{"compound": "Mo3TeSe5", "system": "nanosheet", "method": "WC", "remark": "doubtful: the cell and its end members may not have kept one structure", "energy of mixing from MoTe2 and MoSe2 as such sheets [meV/atom]": 6.100}